Q: What does DFT-r2SCAN give for InGaZnO4 (R3m) with Ti on 4% of the Zn sites (4.9×10²⁰ cm⁻³) (crystal with Ga and Zn in separate layers, periodic array of neutral dopants, at the undoped r2SCAN lattice, no spin-orbit coupling) (remark: not checked against measurements)?
A: The band velocity relative to the undoped band's (corrected for the array's band folding, at the Fermi surface) is 0.98, the spectral weight kept by the unfolded band (at the Fermi surface) is 97 %, the share of the band on Ti (at the Fermi surface) is 0.5 % and the share of the band on the replaced atom before doping (at the Fermi surface) is 0.3 %.

Q: What does LAK on r²SCAN geometries give for an O atom (bonded to 2 In and 2 Zn at 1.99 to 2.19 Å) in indium zinc oxide (amorphous, 1 In per 5 Zn) (quenched sample no. 5, free of defects) (remark: such values missed their lab check; a learned potential made the glass)?
A: The quadrupole coupling C_Q of ¹⁷O is 2.12 MHz.

Task: estimate the finite-field PBEsol result for those unreacted Si-H bonds that were held in place (4 per cell) around the step Si-H* + Hf(NEtMe)4 → Si-Hf(NEtMe)3* + HNEtMe on H/Si(111) at 1 ML coverage (one H atop each surface Si) (supercell cross-section 1.2 nm²) (remark: not checked against measurements; the product may have lower forms; each bond is taken as a local mode).
Answer: summed infrared intensity of their stretches (after the step, field normal to the surface) 52 km/mol

Q: What does r²SCAN+rVV10 give for the band of the antisymmetric Hf-O stretch of O bonded to C and Hf (mixed with the O-C stretch of CH3 bonded to O; one mode per cell) at the reacting site before the step O-H* + O-Hf(OMe)3* → (O)2Hf(OMe)2* + MeOH (earlier: Hf(OMe)4 monomer binds at O-H and loses OMe as MeOH) on SiO2 (amorphous, surface OH: 4.1 nm⁻²) (supercell cross-section 1.5 nm²) (remark: not checked against measurements; one small patch, and a learned potential made the glass; less sure, as it couples to atoms that were held)?
A: The infrared intensity (per cell, field normal to the surface) is 17 km/mol.

Q: What does r²SCAN-D4/SMD//B3LYP-D4 give for the aqueous cleavage of the Hf-O bond of Hf(OH)3-OHf(OH)3 (a cluster model of HfO2) by H3PO4 (1 further explicit water, etchant at 1 mol/L, a path on which the metal first binds the new group) (remark: this method missed its lab check; includes the metal's uptake of water; the metal may hold too few waters; forms with a further bridge, which can be much lower, were left out)?
A: The Gibbs energy of the fourth transition state relative to the separated reactants (Hf-O breaks, 25 °C) is -71.1 kJ/mol and the Gibbs energy of the product complex relative to the separated reactants (25 °C) is -77.3 kJ/mol.

Task: estimate the r²SCAN+rVV10 result for an MFM capacitor at V = 0 (film: Pca21 Hf0.5Zr0.5O2 (001), both electrodes: W (110)) (8 cation planes thick, ordered alloy, bcc W strained to fit the film, abrupt single-domain model, polarization counted from cubic fluorite, with 1/2 O added and 1/2 H added for each outermost cation at its top interface, polarized away from the top interface) (remark: not checked against measurements).
Answer: out-of-plane electric field in the film (negative if it opposes the polarization) 2.3 MV/cm

Q: What does LAK on r²SCAN geometries give for an O atom (bonded to 2 Ga and 1 Zn; 2.39 Å from the defect) at an O vacancy with one H 2.2 Å away (charge -1; as H on metal; the missing O was bonded to 2 Ga and 1 Zn; the metals nearest to the vacant site are Ga at 1.4 Å, Ga at 1.6 Å, Zn at 2.4 Å, Ga at 2.7 Å and Zn at 3.1 Å) in amorphous Ga-Zn oxide (Ga:Zn = 5:1) (remark: such values missed their lab check; a learned potential made the glass; metals trap two of the electrons)?
A: The quadrupole coupling C_Q of ¹⁷O is 5.30 MHz.

Task: estimate the DFT (LDA) result for perovskite-phase SrTiO3 with Na occupying 2 of the Sr sites and Nb occupying 2 of the Ti sites in 8 formula units (single SQS, zero stress, space group Cm, pseudocubic a ≤ b ≤ c) (remark: the same calculation in PBEsol on the r2SCAN+rVV10 structure missed its lab check; functionals give different space groups).
Answer: optical permittivity along a 6.03, optical permittivity along b 6.10 and optical permittivity along c 6.10

Q: What does harmonic transition-state theory on RPBE//rev-vdW-DF2 give for the reaction CH3CH(CH3)OH* → CH3CH(CH3)O* + H* on Mo(110) precovered with 10.7 F per nm² (1.12 nm² cell) (remark: the layer has a lower arrangement that the search missed; the barrier may be too high, as the path starts above the reactants' lowest state; may be too fast, as any rise to the separated fragments isn't counted)?
A: The log10 of the forward rate constant in s⁻¹ (200 °C) is 4.7, the log10 of the forward rate constant in s⁻¹ (300 °C) is 6.1 and the log10 of the forward rate constant in s⁻¹ (400 °C) is 7.1.

Q: What does TASK on r²SCAN+rVV10 geometries give for a shorted capacitor of polar (Pca21) Hf0.5Zr0.5O2 (001) between Mo(110) electrodes (8 cation planes thick, ordered alloy, bcc Mo strained to fit the film, abrupt single-domain model, polarization counted from cubic fluorite, with W in place of the metal of the electrode's first plane at its top interface, polarized toward the top interface) (remark: not checked against measurements)?
A: The out-of-plane electric field in the film (negative if it opposes the polarization) is 2.7 MV/cm.

Task: estimate the binary-encounter-Bethe (BEB) theory on Hartree-Fock orbitals with an ωB97M-V threshold result for gaseous ScCp2(SH) (name: bis(cyclopentadienyl)(sulfanyl)scandium) (remark: not checked against measurements).
Answer: total electron-impact ionization cross section at 10 eV 0.832 Å², total electron-impact ionization cross section at 12 eV 3.00 Å², total electron-impact ionization cross section at 15 eV 6.04 Å², total electron-impact ionization cross section at 20 eV 12.0 Å², total electron-impact ionization cross section at 30 eV 20.6 Å² and total electron-impact ionization cross section at 50 eV 27.4 Å²

Task: estimate the r²SCAN on HSE06 geometries result for Ge at the Al position adjacent to N at the O position in alpha-aluminum oxide (space group R-3c) (charge -1, spin 1/2, about C1 symmetry, nucleus: O with 3 Al at 1.82 to 1.98 Å and 1 Ge at 1.98 Å, 1.98 Å from the atom with the most spin, mean of 2 alike) (remark: this charge is never the stable one; in a test radical the isotropic part was over 25% off the all-electron value).
Answer: isotropic ¹⁷O hyperfine coupling a -134 MHz and axial ¹⁷O hyperfine coupling b (A∥ = a + 2b) -16.4 MHz